Calculated properties

* HgSO4 (Pmn21): r2SCAN CBM effective mass 0.39 m₀